First-principles data

chalcostibite copper antimony disulphide (uniaxial [010] strain of -0.8%) was studied in MACE-MPA-0 (machine-learned potential), where its lowest zone-center optical phonon frequency (negative if imaginary) equals 31.30 1/cm.